First-principles data

According to PBEsol, the (010) monoclinic Ga3InN3As surface in Cm, No. 8 (8.7 Å slab) has an E_surf of 0.5 J m-2.
At the PET-OMat-S (machine-learned potential) level, the (110) surface of ScAgZn2 in F-43m (11.3 Å film) shows an E_surf of 1.1 J m-2.
According to LDA, the (100) tetragonal SnPb4Te5 surface in I4/mmm, No. 139 (9.1 Å slab) (remark: doubtful: it includes the strain energy of another functional's geometry) has an E_surf of 0.4 J m-2.
According to PBEsol, the (311) L12 SnPt3 surface (7.2 Å slab) has an E_surf of 1.8 J m-2.
According to MS0, the (11-20) surface of Zr4SnC2Sb in P-6m2 (8.4 Å film) (remark: doubtful: it includes the strain energy of another functional's geometry) has an E_surf of 1.8 J m-2.
According to SevenNet-l3i5 (machine-learned potential), the (11-20) trigonal SnAuPdSb surface in P3m1, No. 156 (6.3 Å slab) has an E_surf of 0.5 J m-2.
At the SOGGA level, the (110) tetragonal CuY3 surface in P4/mmm, No. 123 (12.2 Å slab) (remark: doubtful: it includes the strain energy of another functional's geometry) shows an E_surf of 1.1 J m-2.
According to HSE12s, the (100) surface of BaPt2Zn2 in I4/mmm (10.8 Å film) (remark: doubtful: it includes the strain energy of another functional's geometry) has an E_surf of 0.9 J m-2.
At the HSE06 level, the (100) monoclinic Al2In3P4As surface in C2, No. 5 (18.2 Å slab) (remark: doubtful: it includes the strain energy of another functional's geometry) shows an E_surf of 1.5 J m-2.
At the HSE06 level, the (100) orthorhombic PdK2S2 surface in Pbam, No. 55 (10.2 Å slab) shows an E_surf of 0.6 J m-2.
At the LDA level, the (100) tetragonal MoGeSi surface in P4/nmm, No. 129 (5.1 Å slab) (remark: doubtful: it includes the strain energy of another functional's geometry) shows an E_surf of 2.3 J m-2.
At the HSE06 level, the (001) surface of Rh5Pt4 in I4/mmm (7.7 Å film) (remark: doubtful: it includes the strain energy of another functional's geometry) shows an E_surf of 2.4 J m-2.
At the BLYP level, the (100) tetragonal Au2Sc2Mg surface in P4/mbm, No. 127 (15.3 Å slab) (remark: doubtful: it includes the strain energy of another functional's geometry) shows an E_surf of 1.3 J m-2.
According to PBEsol, the (010) surface of Sc3Rh in Pnma (4.2 Å film) has an E_surf of 1.3 J m-2.
At the PBEsol level, the (001) triclinic Al4GaCu7 surface in P-1, No. 2 (6.3 Å slab) shows an E_surf of 1.2 J m-2.
At the MS1 level, the (11-20) rhombohedral SnPbSSe surface in R3m, No. 160 (10.5 Å slab) (remark: doubtful: it includes the strain energy of another functional's geometry) shows an E_surf of 0.3 J m-2.
According to PBEsol, the (100) monoclinic CoIr2 surface in C2/m, No. 12 (4.7 Å slab) has an E_surf of 3.3 J m-2.
According to r²SCAN, the (001) anti-B-sesquioxide-type trimagnesium dinitride surface in C2/m, No. 12 (10.6 Å slab) has an E_surf of 2.4 J m-2.
According to HSE06, the (11-20) hexagonal SnPtSc surface in P63mc, No. 186 (9.0 Å slab) (remark: doubtful: it includes the strain energy of another functional's geometry) has an E_surf of 1.4 J m-2.
According to SevenNet-0 (machine-learned potential), the (11-20) surface of Ti2CoNi2Si4 in P3m1 (7.7 Å film) has an E_surf of 1.5 J m-2.
According to r²SCAN, the (11-20) rhombohedral MoTa2HfC3 surface in R3m, No. 160 (4.7 Å slab) has an E_surf of 3.3 J m-2.
According to r²SCAN, the (010) monoclinic AlGa3InSb5 surface in Cm, No. 8 (6.6 Å slab) has an E_surf of 0.6 J m-2.
At the r²SCAN level, the (100) orthorhombic PdRuO4 surface in Cmmm, No. 65 (9.5 Å slab) shows an E_surf of 1.5 J m-2.
According to r²SCAN+SOC, the (010) orthorhombic AgPd5Ca6 surface in Cmmm, No. 65 (7.4 Å slab) (remark: doubtful: it includes the strain energy of another functional's geometry) has an E_surf of 0.8 J m-2.
At the PBEsol level, the (001) monoclinic ThPo2Br2 surface in C2/m, No. 12 (20.2 Å slab) shows an E_surf of 0.1 J m-2.
At the PBEsol level, the (11-20) surface of HfZrAsP in P-6m2 (5.5 Å film) shows an E_surf of 1.9 J m-2.
According to vdW-DF2, the (110) surface of Y5CuIn4 in P4/mmm (9.9 Å film) (remark: doubtful: it includes the strain energy of another functional's geometry) has an E_surf of 0.7 J m-2.
At the PBEsol level, the (100) tetragonal MgCa2Sr2 surface in I4/mmm, No. 139 (4.2 Å slab) shows an E_surf of 0.5 J m-2.
At the PET-OMAD-S (machine-learned potential) level, the (100) monoclinic Ga7Cu2Sr3 surface in C2/m, No. 12 (9.1 Å slab) shows an E_surf of 0.8 J m-2.
According to HSE06, the (100) tetragonal Sn2In4Au3 surface in I-4m2, No. 119 (7.0 Å slab) (remark: doubtful: it includes the strain energy of another functional's geometry) has an E_surf of 0.6 J m-2.
At the HSE06 level, the (10-11) rhombohedral InCu2Ag2 surface in R-3m, No. 166 (10.0 Å slab) (remark: doubtful: it includes the strain energy of another functional's geometry) shows an E_surf of 0.5 J m-2.
According to PBEsol, the (010) monoclinic Sn2Si5C surface in Cm, No. 8 (5.8 Å slab) has an E_surf of 1.1 J m-2.